β-Si3N4(0001) surface terminated with 6.0 Si-H and 6.0 NH groups per nm², reaction Si-H* + BuSH → Si-SBu* + H2 (BuSH = butanethiol), 1.50 nm² supercell, gas pressure 10 Pa
functional: transition-state theory on HSE06-D3(BJ)//r2SCAN+rVV10
remark: not checked against measurements
log10 k_des (k_des in s⁻¹) for the gaseous product at 250 °C: 12.6

amorphous Al2O3 with 7.2 OH per nm², carrying the product of O-H* + WF6 → O-WF5* + HF, reaction WF5* + H2 → WHF4* + HF, 1.11 nm² cell, gas at 10 Pa
functional: transition-state theory on r2SCAN+rVV10
remark: not checked against measurements; one patch of a glass that a learned potential made; the precursor's own reaction is doubtful; the slab has a lower form
log10 k_des (k_des in s⁻¹) for the gaseous product at 250 °C: 8.0
log10 γ (γ = reaction probability per collision) at 250 °C: -18.5

methylated amorphous SiO2 with 2.8 Si-CH3/nm² and 1.4 OH/nm² (model of SiOCH), reaction O-H* + PH3 → O-PH2* + H2, 1.45 nm² supercell, gas pressure 10 Pa
functional: transition-state theory on ωB97M-V//r2SCAN+rVV10
remark: not checked against measurements; one patch of a glass that a learned potential made; the slab may have a lower form
log10 k_des (k_des in s⁻¹) for the gaseous product at 250 °C: 12.4

2×1 reconstruction of the Si0.5Ge0.5 (100) surface terminated with one hydrogen per dimerized atom, reaction Si-H* + BuSH → Si-SBu* + H2 (BuSH = butanethiol), 1.22 nm² supercell, gas pressure 10 Pa
functional: transition-state theory on optB88-vdW//r2SCAN+rVV10
remark: not checked against measurements; one random arrangement of the alloy
log10 k_des (k_des in s⁻¹) for the gaseous product at 250 °C: 12.2